- ScTiO3 (space group R-3): r²SCAN+U density ρ 4.17 g/cm³, ΔE vs. competing phases 33 meV per atom
- Nb3N2 (space group Immm): HSE06 formation energy -1.05 eV atom⁻¹
- Ruddlesden-Popper Sr₃Fe₂O₆: r2SCAN atomic volume 13.7 Å3/atom
- cubic ordered Ga₀.₂₅Al₀.₇₅Sb (space group P-43m): r²SCAN+rVV10 total magnetic moment per atom 0.00 μ_B/atom